Simulation summary

amorphous InGaZnO4 of low density (4.75 g/cm³), O atom (bonded to 3 Ga; 2.81 Å from the defect) at interstitial H (charge -1; as H on metal; nearest metals Ga at 1.5 Å, Ga at 3.6 Å, Ga at 3.6 Å and Zn at 3.9 Å)
functional: LAK on r²SCAN geometries
remark: such values missed their lab check; a learned potential made the glass; usually not the lowest form at this charge
nuclear quadrupole coupling constant C_Q of ¹⁷O: 5.21 MHz

amorphous In-Ga oxide (In:Ga = 1:2), Ga atom (bonded to 5 O at 1.84 to 2.27 Å), defect-free, quenched sample 1
functional: r²SCAN with semicore states
remark: such values missed their lab check; a learned potential made the glass
nuclear quadrupole coupling constant C_Q of ⁷¹Ga: 17.1 MHz

slab model of the orthorhombic Pbcn HfO2 (100) surface (free-standing, 6 cation layers), indexing cell: 4.9 × 5.7 × 5.2 Å, in-plane lattice: relaxed, reference area: as cut, surfaces: bare
functional: r²SCAN+rVV10
remark: not checked against measurements
average nearest-neighbour bond length in cation plane 1 counted inwards from the surface (mean of upper and lower faces): 2.008 Å
average nearest-neighbour bond length in cation plane 2 counted inwards from the surface (mean of upper and lower faces): 2.087 Å
average nearest-neighbour bond length in cation plane 3 counted inwards from the surface (mean of upper and lower faces): 2.089 Å

N occupying the oxygen site in amorphous 3:1:1 In-Ga-Zn oxide, charge +1, as N bonded to an O, with O bonded to In at 2.17 Å, In at 2.29 Å, and N bonded to Ga at 1.92 Å, In at 2.09 Å, In at 2.11 Å
functional: r²SCAN
remark: a learned potential made the glass
O–N bond distance: 1.529 Å
ω_max of the defect (harmonic, host fixed): 775 cm^-1
QTAIM charge of that O atom: -0.89 e
QTAIM charge of that N atom: -0.89 e